Computed values

an In vacancy near the interface of Al2O3 on In-terminated InP(001), 0.2 Å into the InP from interface 1, the upper cation-terminated (001) face of InP against Al2O3, at a site bonded to 3 O + 2 P / r²SCAN (remark: one site in one model; one charge is only metastable; includes a wider rearrangement of the stack; not converged with the cell's size; a charge may be bound only by the small cell; the same calculation in HSE06 missed its lab check) / -1/-2 CTL relative to the InP VBM -0.50 eV
V_O near the HfO2/InP(001) interface (In-terminated InP), 3.3 Å into the amorphous HfO2 from interface 1, the upper cation-terminated (001) face of InP against HfO2, at a site bonded to 4 Hf / HISS (remark: one site in one model; one charge is only metastable; not converged with the cell's size; a lower structure may be missing; the same calculation in HSE06 missed its lab check) / +2/+1 CTL relative to the InP VBM 5.05 eV / +2/0 CTL relative to the InP VBM 3.63 eV